DFT results

| Crystal | Space group | System | Functional | Remark | Result |
|---|---|---|---|---|---|
| MgGa$_2$Al$_2$ | I4/mmm | - | DFT-HSE06 | - | calculated band gap 0.0 eV |
| Hg$_3$S$_2$Se | Cc | Hg-site In (In$_{Hg}$) (site 1 of 3), site fraction 1/18 | DFT-HSE06 | - | calculated gap between filled and empty levels 0.000 eV |
| Nb$_6$AsPS$_{12}$ | Pm | - | PET-MAD-S 1.6 (machine-learned potential) | - | highest zone-centre vibration of the computed cell 476.0 cm⁻¹ |
| (010)-oriented CuCd$_2$InSe$_4$ surface | Cm | d$_{slab}$ = 6.3 Å | DFT-r2SCAN | - | electron affinity 4.2 eV |
| Cu$_3$Sn | - | (0001) surface slab, t ≈ 8 Å, outermost Sn atoms replaced with Al | DFT (LDA) | - | density of states within about 0.2 eV of the Fermi level 0.468 states/eV per atom |
| lithium cyanide (LiCN) | Pnma | (110) facet, d$_{slab}$ = 10.1 Å | HSE12 | - | calculated band gap 7.6 eV |
| Zr$_2$PtSi$_2$Ge | - | (100) surface slab, film thickness ~8 Å, plane indexed on the ordered lattice | DFT-HSE06 | - | calculated band gap 0.0 eV |
| (100)-oriented YHOSe surface | P2$_1$/m | d$_{slab}$ = 20.6 Å | DFT-r2SCAN | - | surface energy 0.5 J/m² |
| Ba$_2$Y$_2$Bi$_2$S | I4/mmm | - | PET-OMat-S (machine-learned potential) | - | elastic constant C44 8.35 GPa; Poisson's ratio (Hill average) 0.311; longitudinal speed of sound in a polycrystal 3.103 km/s; transverse speed of sound in a polycrystal 1.625 km/s; elastic Debye temperature 164.6 K |
| BaCu$_2$Si | Pmmn | - | DFT-PBEsol | - | density of states within about 0.2 eV of the Fermi level 0.407 states/eV per atom |
| Ba$_3$Rh$_3$Cu$_2$IrSn$_6$ | F222 | - | DFT-PBEsol | doubtful: it relaxed to a cell whose proportions differ from the given one's by over 8% | density of states within about 0.4 eV of the Fermi level 0.625 states/eV per atom; energy of mixing from BaRhIrSn2 and BaRhCuSn2 in the I-4m2 structure -1.406 meV/atom |
| L12 NbCo$_3$ | - | - | r2SCAN+rVV10 | - | volume 12 Å³ per atom |
| Ti$_2$CrCo | Fm$\bar{3}$m | Ti-site Zr (Zr$_{Ti}$), site fraction 1/16 | MACE-MPA-0 (machine-learned potential) | - | substitution energy 0.6 eV |
| Sn$_3$Ge$_3$Si$_2$C$_4$ | P1 | - | EV93 | - | density of states within about 0.4 eV of the Fermi level 0.103 states/eV per atom |
| Sr$_2$TeH$_2$ | C2/m | - | BEEF-vdW | doubtful | mean electron mass 0.40 electron masses |
| (110)-oriented TiNiAl$_2$ surface | P4/mmm | d$_{slab}$ = 8.0 Å | DFT-PBEsol | - | calculated band gap 0.0 eV |
| LuVO4 | P2/c | (001) surface, 7.6 Å film | r2SCAN-L | - | ionization potential 7.3 eV |
| 1T-NbS2 | P-3m1 | - | DFT-r2SCAN | - | density of states within about 0.4 eV of the Fermi level 0.518 states/eV per atom |
| (100)-oriented orthorhombic perovskite yttrium indate surface | - | d$_{slab}$ = 8.7 Å | HISS | - | ionization potential 7.3 eV |
| ScPtGe | Pnma | Pt-site Au (Au$_{Pt}$), site fraction 1/8 | DFT-r2SCAN | - | density of states within about 0.4 eV of the Fermi level 0.364 states/eV per atom |
| MgRh$_2$PtB | P4/mmm | - | DFT-HSE06 | - | density of states within about 0.4 eV of the Fermi level 0.477 states/eV per atom |
| Ti$_4$NbMo$_3$C$_4$ | R3m | neutral interstitial H atom (H$_{i}$), supercell size: 24 atoms | DFT-r2SCAN | - | density of states within about 0.4 eV of the Fermi level 0.706 states/eV per atom |
| rock-salt cadmium(II) selenide | - | - | DFT-PBEsol | - | density of states within about 0.4 eV of the Fermi level 0.335 states/eV per atom |
| ε-InSe | P-6m2 | sheet, 2 layers | PBEsol+D3(BJ) | - | ionization potential 5.7 eV |
| (001)-oriented KAl$_2$NbO$_6$ surface | C2/c | d$_{slab}$ = 5.7 Å | DFT-PBEsol | - | calculated band gap 3.9 eV |
| ZrTiSe3Te | P3m1 | Nb substituting for Ti, 1 in 4 | rVV10 | - | substitution energy 1.0 eV |
| BaSrSi | F$\bar{4}$3m | neutral Sr monovacancy (V$_{Sr}$), supercell size: 24 atoms | DFT-r2SCAN | - | mean outward shift of the defect site's first shell of neighbours 0.171 Å; largest shift of a host atom 0.205 Å |
| (010)-oriented InGaNAs surface | Cm | d$_{slab}$ = 7.4 Å | DFT-PBEsol | - | ionization potential 4.6 eV |
| (010)-oriented Ca$_6$IrAg$_5$ surface | Cmmm | d$_{slab}$ = 7.6 Å | DFT-HSE06 | doubtful: it includes the strain energy of another functional's geometry | surface energy 0.6 J/m² |
| V$_6$IrAl | Pm$\bar{3}$ | neutral Ir monovacancy (v$_{Ir}$), supercell size: 32 atoms, reference: pure elements | mBEEF | - | defect formation energy 5.7 eV |
| Mg$_4$PdBi | - | (001) surface slab, film thickness ~10 Å, plane indexed on the ordered lattice | MS1 | - | work function 3.7 eV |
| MgHgZnTe3 | Cm | (010) surface, 4.5 Å film | BEEF-vdW | - | electron affinity 3.6 eV |